Simulation summary

Within r2SCAN+rVV10, a parallel bilayer of HfSe2 on GaSe with its upper layer shifted 5/6 of the cell's long diagonal from AbbA AbC stacking (sites lettered from the bottom, anions in capitals, strained to a common lattice, AbbA BcA is at 1/3) (remark: not checked against measurements) is found to have an E − E(AbbA BcA) of 48.13 meV per unit cell, an interlayer gap Δz between the interfacial atomic planes of 3.582 angstrom and a potential step (top vacuum minus bottom vacuum) of -69.2 mV.
Within G0W0@r2SCAN + r2SCAN relaxation energies, an Au interstitial (Au(i)) in rutile tin dioxide (No. 136) (remark: a lower state may be missing; spin-orbit coupling matters here, and is left out; less sure for a partly filled d or f shell; the host's gap may be too narrow; not converged with the cell's size; not checked against measurements) is found to have a (2+/+) charge transition level above the VBM of 1.62 eV.
the gas-phase reaction IrCp(CO)2 + NH3 → Ir(NH2)(CO)2 + CpH was studied in ωB97M-V//PBE0-D3(BJ) (remark: not checked against measurements; the saddle lies below the separated products; the barrier from the reactants' complex may be much higher), where its ΔH^‡ at 298 K for one step, referenced to isolated reactants equals 130.0 kJ/mol, its one-step Gibbs activation energy at 298 K and 1 bar with respect to the free reactants equals 176 kJ/mol, its one-step Gibbs activation energy at 500 K and 1 bar with respect to the free reactants equals 208 kJ/mol and its one-step Gibbs activation energy at 700 K and 1 bar with respect to the free reactants equals 240 kJ/mol.
Within B2GP-PLYP-D3(BJ)//ωB97X-D3(BJ), the gas-phase dissociative electron attachment e⁻ + InF2 → InF + F⁻ (remark: not checked against measurements) is found to have a 0 K thermochemical limit for the reaction of -0.90 eV.
Within ωB97M-V/SMD//B3LYP-D4, the aqueous cleavage of the Si-H bond of Si(SiH3)3-H (a cluster model of silicon) by HF with HCl (3 additional explicit water molecules, 1 M preassociated etchant, direct pathway without adduct formation) (remark: this method missed its lab check) is found to have a relative electronic energy of the pre-reactive complex (separated reactants set to zero) of -23.0 kJ/mol, an electronic energy of the transition state relative to the separated reactants (Si-F forms, Si-H breaks and 2 H transfers) of 55.3 kJ/mol and an electronic energy change from the isolated reactants to the product complex of -84.3 kJ/mol.
Within rev-vdW-DF2, an adatom of Na on free-standing monolayer 2H-MoS2 (remark: a shallow level, mostly set by the cell's size; depends on the cell's size; such values missed their lab check) is found to have a (+/0) charge transition level above the VBM of 1.36 eV, a (+/0) charge transition level below the CBM of 0.36 eV and a charge-state transition energy E(+1/0) on the absolute vacuum scale of -4.80 eV.
outward diffusion of H at the Rh(110) surface (1.6 H atoms/nm², from its most stable site 2.15 to 4.3 Å deep to that up to 2.15 Å deep, no tunneling) was studied in rev-vdW-DF2 + harmonic transition-state theory, where its log₁₀[k(200 °C)/s⁻¹] equals 8.1, its log₁₀[k(300 °C)/s⁻¹] equals 8.9 and its log₁₀[k(400 °C)/s⁻¹] equals 9.5.
P_S in free-standing monolayer 1T-ZrS2 was studied in DFT-HSE06 (remark: such sites, shapes and spins missed their lab check), where its spin magnetic moment per supercell, charge state 0 equals 1 μ_B, its d_min(P–Zr) in charge state 0 equals 2.60 angstrom, its Bader charge of the P atom in charge state 0 equals -0.95 e, its spin magnetic moment per supercell, charge state -1 equals 0.0 μ_B, its d_min(P–Zr) in charge state -1 equals 2.52 angstrom and its Bader charge of the P atom in charge state -1 equals -1.24 e.
layered hexagonal phase of Ga0.75Sc0.25N with an yttrium cation fraction of 8.33%, constrained to stay flat (relaxed lattice parameters and positions (zero stress), one Ga32Sc12Y4N48 SQS, no configurational averaging) was studied in r2SCAN+rVV10, where its average AIM (Bader) charge of Ga equals 1.66 e, its average AIM (Bader) charge of Y equals 1.98 e, its average AIM (Bader) charge of Sc equals 1.90 e and its average AIM (Bader) charge of N equals -1.75 e.
Within HSE06-D3(BJ)//r2SCAN+rVV10 with a ωB97M-V cluster correction, the reaction Si2H5* + H* → SiH2* + SiH4(g) (elimination from an adsorbed fragment; the group's SiH3 leaves with the other site's H) at neighbouring atoms of two dimers in one row (Ge-Si2H5 and Ge-H) on H-terminated Si(001)-(2×1) except at the reaction site (2.36 nm² supercell) (remark: not checked against measurements) is found to have a ΔE_rxn (separated products) of 1.09 eV, a reaction energy ΔE before by-product desorption, products adsorbed of 0.78 eV and a desorption energy of the gas-phase product of 0.31 eV.
the gas-phase dissociative ionization e⁻ + SnH3(SMe) → SnH2(SMe) + H⁺ + 2 e⁻ was studied in CCSD(T)//ωB97X-D3(BJ) (remark: not checked against measurements), where its 0 K thermochemical limit for the reaction equals 16.71 eV.
The reaction Ru(tmm)(CO)3 → Ru(tmm)(CO)2* + CO* (Ru(tmm)(CO)3 = tricarbonyl(trimethylenemethane)ruthenium) at a full inhibitor layer of 3-hexyne (bound by hexyne → C6H9* + ½ H2; 2.8 per nm²) on bare TiN(100) slab (surface cell area 1.78 nm²) was studied in rev-vdW-DF2//r2SCAN+rVV10 (remark: not checked against measurements; from a constrained structure, not a true saddle), where its ETS − E(separated reactants) equals 1.43 eV and its change in transition-state energy due to the inhibitor (inhibited − uninhibited, most favorable site on each) equals 1.73 eV.